DFT results

The neutral $\mathrm{V_{Al}}$ defect (10-fold site) in LaFe$_4$Al$_8$ [#139] (26-atom supercell) was studied in r²SCAN, where its mean outward relaxation of the nearest neighbours around the defect equals -0.026 Å and its maximum host-atom displacement equals 0.153 Å.

Within r²SCAN, a neutral In vacancy (site 5 of 6) in In2PSb [Pm] (24-atom cell) is found to have a mean outward relaxation of the nearest neighbours around the defect of -0.656 Å and a maximum host-atom displacement of 2.375 Å.